{"formula": "hexagonal Gd6IrAu2", "sg": "P-62m, #189", "xc": "r²SCAN", "computed VBM–CBM gap [eV]": 0.00}
{"formula": "tetragonal KCr4O8", "sg": "I4/m, #87", "xc": "r2SCAN+rVV10", "computed VBM–CBM gap [eV]": 0.00}
{"formula": "tetragonal Rb2PtI4Cl2", "sg": "I4/mmm, #139", "xc": "HSE06", "computed VBM–CBM gap [eV]": 1.09}
{"formula": "rhombohedral CdHfBr6", "sg": "R-3, #148", "xc": "HSE06+D3", "computed VBM–CBM gap [eV]": 3.26}
{"formula": "tetragonal Na2Ba2OTe2", "sg": "P4/nmm, #129", "xc": "HSE06", "computed VBM–CBM gap [eV]": 2.75}
{"formula": "hexagonal RbMg(CO3)F", "sg": "P-6c2, #188", "xc": "HSE06", "computed VBM–CBM gap [eV]": 6.85}
{"formula": "KICl2", "sg": "Amm2", "xc": "HSE06", "computed VBM–CBM gap [eV]": 3.22}
{"formula": "monoclinic AgSbS2", "sg": "P2/c, #13", "xc": "HSE06", "computed VBM–CBM gap [eV]": 0.99, "measured": "AgSbS2 (phase not stated): band gap = 1.73 eV"}
{"formula": "tetragonal Ca3Fe2O5I2", "sg": "I4/mmm, #139", "xc": "HSE06", "computed VBM–CBM gap [eV]": 3.15}
{"formula": "monoclinic Ag2MnS2", "sg": "Cc, #9", "xc": "r2SCANh", "computed VBM–CBM gap [eV]": 2.52}
{"formula": "triclinic Na2Pd(SeO4)2", "sg": "P-1, #2", "xc": "HSE06", "computed VBM–CBM gap [eV]": 3.78}
{"formula": "orthorhombic HgCdAsBr", "sg": "Pmma, #51", "xc": "r2SCAN+D4", "computed VBM–CBM gap [eV]": 1.53}
{"formula": "orthorhombic AgTiMoS4", "sg": "Imma, #74", "case": "spin-unpolarized", "xc": "r²SCAN", "computed VBM–CBM gap [eV]": 0.00}
{"formula": "Hf5Sn2Te2Se10", "sg": "Pm", "xc": "HSE06", "computed VBM–CBM gap [eV]": 1.01}
{"formula": "hexagonal EuGaSn", "sg": "P63/mmc, #194", "xc": "HSE06", "computed VBM–CBM gap [eV]": 0.00}
{"formula": "hexagonal Th7Ni3", "sg": "P63mc, #186", "xc": "r²SCAN", "computed VBM–CBM gap [eV]": 0.00, "measured": "band gap = 0 eV (D10_2, Fe3Th7 type, a metal, no gap)"}